| compound | space group | system | observed | theory | remark | result |
|---|---|---|---|---|---|---|
| orthorhombic Zn4YSr | Immm, #71 | - | - | PBEsol | without LO-TO splitting | highest optical phonon frequency at Γ 186 cm-1 |
| cubic Ga2Mg6N | Fm-3m, #225 | - | - | r2SCAN | - | DOS near E_F (about ±0.2 eV) 0.409 states/eV per atom |
| Sr2ZrO4 | Pbam | - | - | r²SCAN0+SOC | - | calculated E_gap 6.2 eV |
| tetragonal manganese aluminum | P4/mmm, #123 | - | a = 2.77, c = 3.54 Å (τ, tetragonally distorted CsCl type); MnAl (τ (L1_0), P4/mmm): density = 5.2 g/cm³ | PBEsol | - | lattice parameter a 2.949 angstrom; c 2.845 angstrom; density ρ 5.499 g/cc; ⟨d_NN⟩ 2.524 angstrom |
| tetragonal GaMoTi2 | P4/mmm, #123 | - | - | MS1 | - | volume per atom 16 Å^3/atom |
| LaOF | F-43m | - | - | B1WC | without LO-TO splitting | highest optical phonon frequency at Γ 368 cm-1 |
| monoclinic Zn3AgKO4 | Cm, #8 | +0.8% isotropic strain within the (010) plane | - | r2SCAN | without LO-TO splitting | highest optical phonon frequency at Γ 593 cm-1 |
| tetragonal Ni2CaSi2N | I4/mmm, #139 | - | - | HSE06 | - | calculated E_gap 0.0 eV |
| orthorhombic Mo6TiHf | Cmmm, #65 | - | - | SOGGA | - | volume per atom 16 Å^3/atom |
| NiCuAl | Amm2 | - | - | r2SCAN | without LO-TO splitting | highest optical phonon frequency at Γ 379 cm-1 |
| tetragonal GeSi3 | P-4m2, #115 | at 3 GPa | - | Tersoff (force field) | - | volume per atom 20 Å^3/atom |
| orthorhombic Ba2C3 | Pnnm, #58 | - | - | PBEsol | doubtful | low-frequency dielectric constant 14 |
| rhombohedral BaB2ZrO6 | R-3, #148 | - | - | r²SCANh | - | calculated minimum direct band gap 5.833 eV |
| MgCdZn2S4 | I-42m | +0.75% uniaxial strain along [110] | - | HSE06 | - | calculated E_gap 3.2 eV |
| tetragonal Ca5STe4 | I-4m2, #119 | - | - | PBEsol | doubtful | harmonic mean of the directional hole effective masses 2.299 m₀ |
| CdZnGa4O8 | R3m | - | - | PBEsol | - | volume per atom 11 Å^3/atom |
| t-hafnium(IV) oxide | - | ε_[001] = +1.5%, uniaxial | unstrained HfO2 (phase not stated): band gap = 5.8 eV (approximate value) | LDA | - | calculated E_gap 4.6 eV |
| tetragonal Ga3Y6In2Si | I4mm, #107 | - | - | r2SCAN | - | volume per atom 24 Å^3/atom |
| PtNiAgAl3 | P4mm | - | - | HISS+SOC | - | volume per atom 14 Å^3/atom |
| tetragonal AgRhMg4 | P4/mmm, #123 | at 4.5 GPa | - | MS-B86bl | - | DOS near E_F (about ±0.2 eV) 0.278 states/eV per atom |
| tetragonal Al2AgNiRu | I4mm, #107 | +2.25% isotropic strain within the (001) plane | - | PBEsol | - | bulk resistivity at room temperature 13 μΩ-cm |
| hexagonal Ru6YP4 | P-6m2, #187 | - | - | PBEsol | - | elastic stiffness c33 372.2 GPa; elastic stiffness c44 114.5 GPa; ν_H 0.301; isotropic aggregate V_P 6.790 km/s; transverse wave speed c_T in a polycrystalline solid 3.624 km/s; Debye temperature Θ_D from the average sound velocity 503.6 K |
| orthorhombic CaSr2F6 | Immm, #71 | - | - | optB88-vdW | - | electron effective mass 0.52 m₀ |
| TiPt2S3Se3 | Cm | - | - | rVV10 | without LO-TO splitting | highest optical phonon frequency at Γ 376 cm-1 |